First-principles data

* amorphous Si3N4 with 4.3 NH2 and 4.3 NH per nm², C atom (in a molecule with no bond to the surface; bonded to 2 H and 2 C; 2.4 Å above the adsorbate-free surface's top heavy atom) of intact adsorbed Ru(EtCp)2, coverage 0.86 per nm²: HSE06 ΔSCF on r²SCAN+rVV10 geometries (remark: not checked against measurements; one small patch, and a learned potential made the glass; the surface is metastable, as it has a lower form) core-level C 1s binding-energy shift (relative to C bonded to 2 H and 2 C in gaseous Ru(EtCp)2) -0.90 eV
* bare Cu(111), surface Cu atom (bonded to 9 Cu, and to O of the adsorbate; 0.1 Å above the adsorbate-free surface's top heavy atom; one of 3 alike) beside the adsorbed product of the step MoO2Cl2 → MoOCl2* + O*, coverage 1.14 per nm²: r²SCAN ΔSCF on r²SCAN+rVV10 geometries (remark: its lab check passed, but had no case like this; not fully relaxed in its magnetic state; the product may have lower forms) core-level Cu 2p3/2 binding energy (from the Fermi level, calibrated to one measured line) 932.38 eV, core-level Cu 2p3/2 binding-energy shift (relative to the substrate's own line) -0.42 eV, initial-state part of the Cu 2p3/2 shift (relative to the substrate's own line) -0.19 eV, final-state (screening) part of the Cu 2p3/2 shift (relative to the substrate's own line) -0.23 eV
* (0001)-oriented wurtzite Al0.67Sc0.33N between shorted (111)-oriented platinum electrodes, 8 cation planes thick, ordered alloy with zigzag chains of the rarer cation, fcc Pt strained to fit the film, abrupt single-domain model, polarized from bottom to top, with one N vacancy in the layer of cation plane 7 from the bottom, one per 55 Å², neutral cell, planes counted from the interface that the polarization points away from: r²SCAN+rVV10 (remark: not checked against measurements) out-of-plane polar cation-anion offset in cation plane 7 0.54 Å, out-of-plane polar cation-anion offset in cation plane 8 0.64 Å
* Au (space group Fm-3m), free-standing (111) nanofilm (thickness 1.19 nm), slab of 5 atomic layers, ordered H adlayer (6.8 atoms/nm²) on the top surface, 300 K, transport along [10-1]: PBEsol + non-self-consistent spin-orbit coupling on rescaled r²SCAN geometries (remark: not checked against measurements) ballistic conductance per width 10.3 G₀/nm, ballistic conductance per cross-sectional area 0.675 ×10¹⁵ S/m², ratio to the bulk's ballistic conductance per area 0.736, ratio to the bulk's conductivity (at the same constant relaxation time) 0.568, ratio to the clean film's ballistic conductance (along the same crystal direction) 0.712
* NiSi (space group Pnma), Sc on Si's site, rich limits set by the pure elements or spontaneous vacancies, ignoring other compounds: r²SCAN (remark: not checked against measurements) solution energy (Ni-rich, Sc from bulk Sc) -0.85 eV, solution energy (Si-rich, Sc from bulk Sc) 0.09 eV
* Si dangling bond backed by two Si and one Ge near the interface of the HfO2/SiO2 stack on Si0.75Ge0.25(001) strained to Si, 0.4 Å into the Si0.75Ge0.25 from interface 1, the upper (001) face of Si0.75Ge0.25 against SiO2, total charge 0, reaction: Si-H + H′2 → Si-H′ + HH′: HSE06 (remark: one path at one site in one model; more than one step, with one saddle converged; this method missed its lab check) energy of the transition state relative to the neutral passivated site alone and H2 in the gas 2.60 eV
* W substituting for Ru at the Σ9 (221)[1-10] symmetric tilt grain boundary in CsCl-type RuAl, one solute atom per 0.80 nm²: RPBE (remark: not checked against measurements; the fracture surfaces are metastable) Rice-Wang change in the work of separation per solute atom (negative if embrittling) (solute at its most stable site on either fracture surface) -0.70 eV
* gas-phase dissociative electron attachment e⁻ + TeMePh → TeMe⁻ + Ph: ωB97M-V//ωB97X-D3(BJ) (remark: not checked against measurements) thermochemical threshold energy at 0 K 1.02 eV
* (001) face of bare monoclinic ZrO2, ordered monolayer of the amine C18H39N (R-NH2 → RNH2*, R = octadecyl), 2.48 molecules/nm², 2 per cell: rev-vdW-DF2 (remark: this kind of calculation missed its lab check; includes a rearrangement of the surface) monolayer thickness (from the uncoated surface's top atom to the molecules', not counting H) 12.0 Å
* rutile SnO2 (space group P42/mnm), zinc dopant on a tin site complexed with a nitrogen dopant on an oxygen site (ZnSn–NO), charge +2, C1 symmetry, local vibrational mode: the 2nd highest of 2 found about its light atoms, an asymmetric O-N-O stretch: RPBE at r²SCAN's lattice (remark: its lab check passed, but had no case like this) harmonic wavenumber 810 cm-1
* W(110) with 0.9 F per nm² on its terrace, etch step *WF5 + *F → WF6(g) (the W is an adatom, and takes F from the terrace), 1.13 nm² cell: rev-vdW-DF2//r²SCAN+rVV10 (remark: not checked against measurements; a higher saddle may lie on the way; its electronic state is in doubt; the path was followed in a higher electronic state; the saddle may be that of another motion) reverse barrier (from the adsorbed products) 0.45 eV
* near-interface O vacancy complexed with 2 H atoms at GeO2/Ge(001), z = 0.4 Å into amorphous GeO2, with z = 0 at interface 1: r²SCAN (remark: one site in one model; not checked against measurements) binding energy (positive if bound) relative to 2 free H atoms (charge +2 before and after) 5.78 eV, binding energy (positive if bound) relative to 2 free H atoms (charge +1 before and after) 5.24 eV, binding energy (positive if bound) relative to 2 free H atoms (charge 0 before and after) 5.36 eV, binding energy (positive if bound) relative to 2 free H atoms (Fermi level at the VBM of Ge) 5.36 eV, binding energy (positive if bound) relative to 2 free H atoms (Fermi level at mid-gap of Ge) 5.36 eV, binding energy (positive if bound) relative to 2 free H atoms (Fermi level at the CBM of Ge) 5.36 eV